Simulation summary

Crystal; System; Functional; Result
second transition state in the aqueous cleavage of the Si-N bond of Si(NHSiH3)2F-NHSiH3 (a cluster model of silicon nitride) by NH2OH (by its O); "3 further explicit waters, etchant at 1 mol/L, associative path; at this point: H transfer"; B3LYP-D4/C-PCM; "silicon–nitrogen separation along the bond to the leaving group 1.728 Å; magnitude of the imaginary vibrational frequency 267 cm-1"
the first intermediate in the aqueous cleavage of the Si-N bond of Si(NH2)3-NH2 (a cluster model of silicon nitride) by two HF; "3 further explicit waters, etchant at 1 mol/L, its parts already together, associative path; at this point: adduct"; B3LYP-D4/C-PCM; "silicon–nitrogen separation along the bond to the leaving group 2.009 Å; Si-F bond length (entering group) 1.746 Å; angle between the newly formed bond and the leaving-group bond 179 °"
IM2 along the aqueous-phase pathway for Si–N bond breaking by the OH⁻ anion in the Si(NH2)(OH)2-NHSiH3 cluster model of silicon nitride; "3 further explicit waters, etchant at 1 mol/L, associative path; at this point: adduct"; B3LYP-D4/C-PCM; silicon–nitrogen separation along the bond to the leaving group 1.755 Å
the second intermediate in the aqueous cleavage of the Si-N bond of Si(NH2)2F-NHSiH3 (a cluster model of silicon nitride) by HF2⁻; "no further explicit waters, etchant at 1 mol/L, associative path; at this point: adduct"; B3LYP-D4/C-PCM; silicon–nitrogen separation along the bond to the leaving group 1.865 Å
first intermediate in the aqueous cleavage of the Si-N bond of Si(NHSiH3)2(OH)-NHSiH3 (a cluster model of silicon nitride) by OH⁻ with N(CH3)4⁺; "3 further explicit waters, etchant at 1 mol/L, its parts already together, associative path; at this point: adduct"; B3LYP-D4/C-PCM; silicon–nitrogen separation along the bond to the leaving group 1.755 Å
first transition state in the aqueous cleavage of the Si-N bond of Si(OH)2-NH in the ring Si(OH)2NH(SiH2NH)2 (a cluster model of silicon nitride) by HF with H3O⁺; "3 further explicit waters, etchant at 1 mol/L, its parts already together, associative path; at this point: Si-F forms"; B3LYP-D4/C-PCM; "silicon–nitrogen separation along the bond to the leaving group 1.869 Å; magnitude of the imaginary vibrational frequency 167 cm-1; Si···F distance for the bond being formed 2.406 Å; angle θ between the incipient bond and the bond to the leaving group (LG) 174 °"
the second transition state in the aqueous cleavage of the Si-N bond of Si(NH2)2F-NHSiH3 (a cluster model of silicon nitride) by HO2⁻ (keeping its O-O bond); "3 further explicit waters, etchant at 1 mol/L, associative path; at this point: H transfer"; B3LYP-D4/C-PCM; "silicon–nitrogen separation along the bond to the leaving group 1.944 Å; magnitude of the imaginary vibrational frequency 913 cm-1"
the fifth transition state in the aqueous cleavage of the Si-N bond of Si(NH2)F2-N(SiH3)2 (a cluster model of silicon nitride) by HF with H3O⁺; "3 further explicit waters, etchant at 1 mol/L, its parts already together, associative path; at this point: Si-N breaks"; B3LYP-D4/C-PCM; "silicon–nitrogen separation along the bond to the leaving group 2.736 Å; magnitude of the imaginary vibrational frequency 81 cm-1"
the reactant complex of the gas-phase ligand exchange Cu(iPr-amd) + SiH2Cl2 → CuCl + SiH2ClN(C(CH3)(NCH(CH3)2))(CH(CH3)2); "singlet; iPr-amd: N,N'-diisopropylacetamidinate"; ωB97X-D3(BJ); "r_Si–N (bond formed during the reaction) 3.66 Å; MBO of the Si–N bond that forms in the reaction 0.05"
the first intermediate in the aqueous cleavage of the Si-N bond of Si(OH)3-N(SiH3)2 (a cluster model of silicon nitride) by HO2⁻ (keeping its O-O bond); "3 further explicit waters, etchant at 1 mol/L, associative path; at this point: adduct"; B3LYP-D4/C-PCM; silicon–nitrogen separation along the bond to the leaving group 1.763 Å
intermediate in the aqueous cleavage of the Si-N bond of Si(OH)3-NHSiH3 (a cluster model of silicon nitride) by water (helped by H2SO4); "3 further explicit waters, etchant at 1 mol/L, its parts already together, associative path; at this point: adduct"; B3LYP-D4/C-PCM; silicon–nitrogen separation along the bond to the leaving group 1.947 Å
second intermediate in the aqueous cleavage of the Si-N bond of Si(NH2)3-N(SiH3)2 (a cluster model of silicon nitride) by HF with acetic acid; "3 further explicit waters, etchant at 1 mol/L, its parts already together, associative path; at this point: adduct"; B3LYP-D4/C-PCM; "silicon–nitrogen separation along the bond to the leaving group 1.747 Å; Si-F bond length (entering group) 1.714 Å; angle between the newly formed bond and the leaving-group bond 93 °"
TS2 (Si–N hydrolysis assisted by H3PO4, Si nitride model cluster Si(NHSiH3)3-NH2, aqueous phase); "3 further explicit waters, etchant at 1 mol/L, associative path; at this point: 2 H transfers"; B3LYP-D4/C-PCM; "silicon–nitrogen separation along the bond to the leaving group 2.032 Å; magnitude of the imaginary vibrational frequency 907 cm-1"
the first transition state in the aqueous cleavage of the Si-N bond of Si(NH2)3-NHSi(CH3)3 (a cluster model of SiCN) by water (helped by H3PO4); "3 further explicit waters, etchant at 1 mol/L, associative path; at this point: Si-O forms"; B3LYP-D4/C-PCM; "silicon–nitrogen separation along the bond to the leaving group 1.700 Å; magnitude of the imaginary vibrational frequency 92 cm-1; Si···O distance for the bond being formed 2.283 Å; angle θ between the incipient bond and the bond to the leaving group (LG) 90 °"
the third intermediate in the aqueous cleavage of the Si-N bond of SiCl(OH)2-NHSiH3 (a cluster model of nitride with leftover Cl) by water; "3 further explicit waters, in pure water, associative path; at this point: adduct"; B3LYP-D4/C-PCM; silicon–nitrogen separation along the bond to the leaving group 1.896 Å
second intermediate in the aqueous cleavage of the Si-N bond of Si(NHSiH3)2(OH)-NHSiH3 (a cluster model of silicon nitride) by H3PO4 with H3O⁺; "3 further explicit waters, etchant at 1 mol/L, its parts already together, associative path; at this point: adduct"; B3LYP-D4/C-PCM; silicon–nitrogen separation along the bond to the leaving group 2.021 Å